According to GGA-PBEsol, Ti4VN5 (C2/m) has a density of 5.69 g/cm³, an energy above competing phases of 39 meV/atom and a states at Fermi level of 0.45 per eV per atom.
At the r²SCAN+rVV10 level, NaTlCd2Te4 (I-42m) shows a density of 5.45 g/cm³, an energy above competing phases of 68 meV/atom and a cohesive energy of 2.50 eV/atom.